Simulation summary

Crystal	Space group	Theory	Mean atomic volume [Å3/atom]
Ge1 Na1 O4 Rh1	Pmmn	r2SCAN	12.1
Ag3 Ge6 La3 O24 Sc4	I4122	r2SCAN	13.0